Simulation summary

a-SiO2 (4.1 OH/nm²), reaction Mo(cht)(CO)3 → Mo(cht)(CO)2* + CO (Mo(cht)(CO)3 = tricarbonyl(cycloheptatriene)molybdenum) at a full inhibitor layer of trimethoxy(propyl)silane (bound by Si(nPr)(OMe)3 + H* → SiC5H13O2* + CH4O; 2.8 per nm²), supercell area 1.45 nm², p_gas = 10 Pa; transition-state theory on rev-vdW-DF2//r²SCAN+rVV10 (remark: not checked against measurements; a structure isn't fully relaxed; from a constrained structure, not a true saddle; one patch of a glass that a learned potential made; the slab has a lower form; with estimated vibrations); lg(k/s⁻¹) for the reaction starting from the adsorbed state, 250 °C -35.9
bare W(110), reaction toluidine → C7H8N* + H* (by N-H scission; toluidine = p-toluidine), 1.13 nm² cell, gas at 10 Pa; transition-state theory on optB88-vdW//r²SCAN+rVV10 (remark: r2SCAN+rVV10 missed its lab check on sticking probabilities; with estimated vibrations); lg(k/s⁻¹) for the reaction starting from the adsorbed state, 250 °C 5.3
β-Si3N4(0001) with 6.0 OH and 6.0 NH per nm², reaction N-H* + Hf(OiPr)4 → N-Hf(OiPr)3* + iPrOH (Hf(OiPr)4 = tetraisopropoxohafnium), 1.50 nm² cell, gas at 10 Pa; transition-state theory on ωB97M-V//r²SCAN+rVV10 (remark: r2SCAN+rVV10 missed its lab check on sticking probabilities; a lower path may exist; the slab has a lower form; with estimated vibrations); lg(k/s⁻¹) for the reaction starting from the adsorbed state, 250 °C 1.2
bare Cu(111), reaction Hf(NEtMe)4 → Hf(NEtMe)3* + NEtMe* (Hf(NEtMe)4 = tetrakis(ethylmethylamido)hafnium) at a full inhibitor layer of pyridine (bound by pyridine → C5H4N* + ½ H2; 4.7 per nm²), less one molecule per cell,, 1.48 nm² cell, gas at 10 Pa; transition-state theory on optB88-vdW//r²SCAN+rVV10 (remark: not checked against measurements; from a constrained structure, not a true saddle; with estimated vibrations); lg(k/s⁻¹) for the reaction starting from the adsorbed state, 250 °C -18.5
bare ruthenium(0001), reaction Hf(NMe2)4 → Hf(NMe2)3* + NMe2* (Hf(NMe2)4 = tetrakis(dimethylamido)hafnium) at a full inhibitor layer of 3-hexyne (bound by hexyne → C6H9* + ½ H2; 3.2 per nm²), supercell area 1.57 nm², p_gas = 10 Pa; transition-state theory on rev-vdW-DF2//r²SCAN+rVV10 (remark: not checked against measurements; from a constrained structure, not a true saddle; with estimated vibrations); lg(k/s⁻¹) for the reaction starting from the adsorbed state, 250 °C -25.0
aminated monoclinic HfO2(001) surface with 3.8 NH2 and 3.8 OH groups per nm² (all in bridging sites), reaction BuSH → SBu* + H* (by S-H scission; BuSH = butanethiol), supercell area 1.06 nm², p_gas = 10 Pa; transition-state theory on HSE06-D3(BJ)//r²SCAN+rVV10 (remark: r2SCAN+rVV10 missed its lab check on sticking probabilities; the slab has a lower form; with estimated vibrations); lg(k/s⁻¹) for the reaction starting from the adsorbed state, 250 °C 10.6
clean TiN (100) facet, reaction [C5H7O2]* + WF6 → F* + [C5H7O2]WF5* at a full inhibitor layer of acetylacetone (enol) (bound by Hacac → C5H7O2* + ½ H2; 3.4 per nm²), less one molecule per cell,, supercell area 1.78 nm², p_gas = 10 Pa; transition-state theory on optB88-vdW//r²SCAN+rVV10 (remark: not checked against measurements; from a constrained structure, not a true saddle; its electronic state is in doubt; the adsorbed precursor is ionized, so this holds only at about one per cell; with estimated vibrations); lg(k/s⁻¹) for the reaction starting from the adsorbed state, 400 °C 6.3
disordered RuO2/Ru(0001) with 3.8 OH nm⁻², a stand-in for ruthenium's native oxide, reaction HfCl4 → HfCl3* + Cl* at a full inhibitor layer of aniline (bound by aniline + OH* → C6H6N* + H2O; 3.8 per nm²), supercell area 1.57 nm², p_gas = 10 Pa; transition-state theory on optB88-vdW//r²SCAN+rVV10 (remark: not checked against measurements; from a constrained structure, not a true saddle; its electronic state is in doubt; one patch of a glass that a learned potential made; the top may be a constrained point on the way into the layer; with estimated vibrations); lg(k/s⁻¹) for the reaction starting from the adsorbed state, 250 °C -0.2
hydroxylated m-ZrO2(-111) with 4.5 bridging OH/nm², reaction [C5H7O2]* + Ru(tmm)(CO)3 → [C5H7O2]Ru(tmm)(CO)2* + CO (Ru(tmm)(CO)3 = tricarbonyl(trimethylenemethane)ruthenium) at a full inhibitor layer of acetylacetone (enol) (bound by Hacac + OH* → C5H7O2* + H2O; 3.0 per nm²), less one molecule per cell,, supercell area 1.33 nm², p_gas = 10 Pa; transition-state theory on HSE06-D3(BJ)//r²SCAN+rVV10 (remark: not checked against measurements; from a constrained structure, not a true saddle; the reference layer relaxed to a lower form; with estimated vibrations); lg(k/s⁻¹) for the reaction starting from the adsorbed state, 250 °C -8.9
bare molybdenum(110), reaction [C4H7O]* + Mo(NtBu)2(NMe2)2 → NMe2* + [C4H7O]Mo(NtBu)2(NMe2)* (Mo(NtBu)2(NMe2)2 = bis(tert-butylimido)bis(dimethylamido)molybdenum) at a full inhibitor layer of butanal (bound by butanal → C4H7O* + ½ H2; 5.9 per nm²), supercell area 1.54 nm², p_gas = 10 Pa; transition-state theory on rev-vdW-DF2//r²SCAN+rVV10 (remark: not checked against measurements; a structure isn't fully relaxed; from a constrained structure, not a true saddle; with estimated vibrations); lg(k/s⁻¹) for the reaction starting from the adsorbed state, 250 °C -50.6
a-Al2O3 (7.2 OH/nm²), reaction OH* + EtSH → SEt* + H2O (EtSH = ethanethiol), supercell area 1.11 nm², p_gas = 10 Pa; transition-state theory on optB88-vdW//r²SCAN+rVV10 (remark: r2SCAN+rVV10 missed its lab check on sticking probabilities; an unconfirmed saddle; one patch of a glass that a learned potential made; other bonds change too; the slab has a lower form; with estimated vibrations); lg(k/s⁻¹) for the reaction starting from the adsorbed state, 250 °C 4.9
Cu native-oxide surrogate, Cu2O(100) with 5.6 bridging OH per square nanometer, reaction H2 → H* + H*, supercell area 1.43 nm², p_gas = 10 Pa; transition-state theory on HSE06-D3(BJ)//r²SCAN+rVV10 (remark: r2SCAN+rVV10 missed its lab check on barriers; a higher saddle may lie on the way; a lower path may exist; with estimated vibrations); lg(k/s⁻¹) for the reaction starting from the adsorbed state, 250 °C -5.1
Si(100)-(2×1):H with one H per dimer atom, reaction Si-H* + TiI4 → Si-TiI3* + HI, supercell area 1.18 nm², p_gas = 10 Pa; transition-state theory on HSE06-D3(BJ)//r²SCAN+rVV10 (remark: r2SCAN+rVV10 missed its lab check on sticking probabilities; with estimated vibrations); lg(k/s⁻¹) for the reaction starting from the adsorbed state, 250 °C -1.0
amorphous Si2N2O surface terminated with 1.7 NH2, 3.4 OH and 3.4 NH groups per nm², reaction aniline → NHPh* + H* (by N-H scission, opening one of the surface's Si-N bonds), supercell area 1.18 nm², p_gas = 10 Pa; transition-state theory on optB88-vdW//r²SCAN+rVV10 (remark: r2SCAN+rVV10 missed its lab check on sticking probabilities; its edge-sharing tetrahedra may be unusually reactive; one patch of a glass that a learned potential made; the slab has a lower form; with estimated vibrations); lg(k/s⁻¹) for the reaction starting from the adsorbed state, 250 °C -3.2
OH-terminated a-WO3 (4.1 OH/nm²) as a model for tungsten native oxide, reaction BuPO3H2 → O2P(OH)Bu* + H* (by O-H scission; BuPO3H2 = butylphosphonic acid), supercell area 1.46 nm², p_gas = 10 Pa; transition-state theory on optB88-vdW//r²SCAN+rVV10 (remark: r2SCAN+rVV10 missed its lab check on sticking probabilities; a lower path may exist; one patch of a glass that a learned potential made; with estimated vibrations); lg(k/s⁻¹) for the reaction starting from the adsorbed state, 250 °C 7.4
AlN(0001) with 75% of the surface Al atoms bearing NH2 and 25% bearing NH3, reaction N-H* + HfCp(OMe)3 → N-Hf(OMe)3* + CpH (HfCp(OMe)3 = (cyclopentadienyl)trimethoxohafnium), supercell area 1.00 nm², p_gas = 10 Pa; transition-state theory on ωB97M-V//r²SCAN+rVV10 (remark: r2SCAN+rVV10 missed its lab check on sticking probabilities; a lower path may exist; the polar slab has an unscreened field; with estimated vibrations); lg(k/s⁻¹) for the reaction starting from the adsorbed state, 250 °C -7.8
bare cobalt(0001), reaction [C5H14NSi]* + Ru(EtCp)2 → EtCp* + [C5H14NSi]Ru(EtCp)* (Ru(EtCp)2 = bis(ethylcyclopentadienyl)ruthenium) at a full inhibitor layer of (dimethylamino)trimethylsilane (bound by SiMe3(NMe2) → SiC5H14N* + ½ H2; 2.0 per nm²), supercell area 1.47 nm², p_gas = 10 Pa; transition-state theory on rev-vdW-DF2//r²SCAN+rVV10 (remark: not checked against measurements; a structure isn't fully relaxed; from a constrained structure, not a true saddle; with estimated vibrations); lg(k/s⁻¹) for the reaction starting from the adsorbed state, 250 °C -14.0
bare tetragonal W2N(001), of the β-Mo2N type, reaction H2 → H* + H* (with one H going to the surface's N), supercell area 1.46 nm², p_gas = 10 Pa; transition-state theory on rev-vdW-DF2//r²SCAN+rVV10 (remark: r2SCAN+rVV10 missed its lab check on barriers; its electronic state is in doubt; the adsorbed molecule has a nearly broken bond; the slab has a lower form; with estimated vibrations); lg(k/s⁻¹) for the reaction starting from the adsorbed state, 250 °C 1.6
a-Ta2O5 (4.7 OH/nm²), reaction [C4H9S]* + Ru(EtCp)2 → EtCp* + [C4H9S]Ru(EtCp) (Ru(EtCp)2 = bis(ethylcyclopentadienyl)ruthenium) at a full inhibitor layer of butanethiol (bound by BuSH + OH* → C4H9S* + H2O; 3.1 per nm²), supercell area 1.27 nm², p_gas = 10 Pa; transition-state theory on rev-vdW-DF2//r²SCAN+rVV10 (remark: not checked against measurements; from a constrained structure, not a true saddle; one patch of a glass that a learned potential made; the slab has a lower form; with estimated vibrations); lg(k/s⁻¹) for the reaction starting from the adsorbed state, 250 °C -16.2